ωB97X-D3(BJ) gives the gas-phase ligand exchange Ir(EtCp)(cod) + AlH3 → IrH(cod) + AlH2(EtCp) (cod: 1,5-cyclooctadiene) a Ir-C distance (reacting bond in the first reactant) of 2.21 Å, a Ir-C Mayer bond order (reacting bond in the first reactant) of 1.95, a Hirshfeld charge on the Ir in the first reactant of 0.19 e, a Al-H distance (reacting bond in the second reactant) of 1.59 Å, a Al-H Mayer bond order (reacting bond in the second reactant) of 0.95 and a Hirshfeld charge on the Al in the second reactant of 0.49 e.